Relaxed structures from a DFT study of an ordered monolayer of the thiol C11H22S (R-SH → RS* + H*, R = undec-10-enyl, H* on a surface anion) on bare AlN(10-10)

They can include metastable forms, forms that only their symmetry keeps from distorting, and reference structures, such as a clean host or a free molecule. Many lattices were held, and may come from another functional. Learned potentials proposed many of the starting structures, and made any amorphous part.

A slab (40 Al, 22 C, 44 H, 40 N and 2 S atoms), relaxed in rev-vdW-DF2 with the first 40 atoms held:
148
Lattice="-1.9475 10.235 0 -7.8182 1.4622 0 0 0 42" pbc="T T F"
N -2.256 0.931 1
N -7.336 3.856 1
N -4.598 5.318 1
N -1.861 6.78 1
N -6.941 9.704 1
Al -6.512 2.313 1.201
Al -3.774 3.775 1.201
Al -1.037 5.237 1.201
Al -6.117 8.161 1.201
Al -3.379 9.623 1.201
Al -1.162 2.178 1.763
N -4.794 2.39 1.84
N -2.057 3.852 1.84
Al -6.243 5.102 1.763
Al -3.505 6.564 1.763
N -7.137 6.777 1.84
N -4.399 8.239 1.84
Al -8.585 9.489 1.763
Al -5.847 10.951 1.763
N -9.48 11.163 1.84
N -0.898 1.683 3.64
N -5.979 4.608 3.64
N -3.241 6.07 3.64
N -8.321 8.994 3.64
N -5.583 10.456 3.64
Al -0.01 0.019 3.68
Al -5.09 2.944 3.68
Al -2.352 4.406 3.68
Al -7.433 7.33 3.68
Al -4.695 8.792 3.68
Al -2.541 1.465 4.512
N -6.175 1.681 4.535
N -3.437 3.143 4.535
Al -7.621 4.389 4.512
Al -4.884 5.851 4.512
N -8.517 6.067 4.535
Al -2.146 7.314 4.512
N -5.78 7.529 4.535
N -3.042 8.991 4.535
Al -7.226 10.238 4.512
Al -6.459 2.204 6.343
N -7.358 3.874 6.314
N -4.605 5.334 6.315
Al -6.055 8.053 6.344
N -6.951 9.723 6.329
N -2.255 0.956 6.358
Al -3.708 3.654 6.352
Al -0.984 5.13 6.354
N -1.883 6.813 6.355
Al -3.313 9.505 6.362
Al -1.157 2.226 7.25
N -4.81 2.386 7.217
N -2.073 3.887 7.248
Al -6.267 5.137 7.173
Al -3.538 6.568 7.243
N -7.147 6.817 7.226
Al -8.59 9.529 7.23
Al -5.861 10.959 7.225
N -4.419 8.256 7.257
N -9.487 11.204 7.268
N -5.992 4.575 8.912
Al -5.059 2.949 9.013
N -0.852 1.702 9.134
Al -2.33 4.383 9.131
N -3.285 6.039 9.103
Al -7.463 7.291 9.055
Al -4.636 8.764 9.094
N -8.291 9.002 9.053
Al -1.98 10.226 9.11
N -5.569 10.424 9.069
Al -2.601 1.592 9.711
Al -2.188 7.386 9.733
N -6.152 1.676 9.898
N -3.459 3.138 9.878
Al -7.593 4.556 9.915
Al -4.962 5.744 9.928
N -8.524 6.101 9.912
N -5.758 7.463 9.903
N -3.018 8.959 9.938
Al -7.213 10.245 9.978
H -6.249 1.963 10.886
H -5.997 7.81 10.851
S -5.99 4.628 11.793
H -4.656 9.956 12.071
S -7.084 9.634 12.152
H -4.02 7.418 12.276
H -3.466 2.109 12.361
H -3.608 5.678 12.378
H -6.747 6.834 12.477
C -5.453 10.201 12.801
C -6.347 5.955 13.007
C -3.833 6.58 12.98
C -3.438 1.43 13.238
H -1.681 6.646 13.264
H -2.373 8.999 13.413
H -1.283 1.348 13.521
H -1.757 3.762 13.632
H -7.139 5.579 13.665
H -5.269 9.553 13.676
H -4.339 1.674 13.829
C -5.087 6.293 13.813
C -2.598 6.894 13.833
C -2.182 1.681 14.079
C -2.485 8.344 14.3
C -1.983 3.134 14.518
H -4.859 5.454 14.497
H -5.323 7.166 14.453
H -6.609 1.74 14.556
H -2.6 6.222 14.71
H -3.412 8.664 14.814
H -8.221 9.527 14.78
H -2.925 3.532 14.94
H -2.228 1.033 14.978
H -7.755 4.281 15.142
H -8.227 6.8 15.114
C -9.109 10.006 15.233
C -8.785 11.469 15.516
C -0.862 3.268 15.555
H -5.126 3.344 15.705
H -7.727 1.747 15.926
C -8.392 6.164 16.004
H -6.725 11.101 16.081
H -6.581 8.237 16.23
H -9.293 9.469 16.185
H -1.109 2.649 16.439
C -5.66 1.408 16.474
H -1.465 5.117 16.512
H -6.325 5.733 16.459
C -5.293 2.881 16.701
C -7.172 6.273 16.92
H -3.184 2.493 17.218
H -6.144 3.417 17.155
C -6.738 7.714 17.193
H -7.843 11.172 17.447
C -4.065 3.064 17.539
H -4.644 7.228 17.524
H -3.031 9.049 17.484
H -7.549 8.263 17.707
H -7.376 5.757 17.879
C -3.791 9.686 17.947
C -5.449 7.798 18.025
H -1.564 0.487 18.152
C -4.996 9.206 18.266
C -3.972 3.842 18.62
H -5.729 9.876 18.734
H -4.827 4.423 18.98
H -5.628 7.298 18.997
H -3.043 3.928 19.187
